Simulation summary

| Crystal | Space group | Theory | Excess enthalpy over a mechanical mixture of C2/m Ca3Hg2As4 and C2/m Ca3Hg2P4 [meV atom⁻¹] |
|---|---|---|---|
| Ca3Hg2AsP3 | Cm | HSE06 hybrid DFT | 8.749 |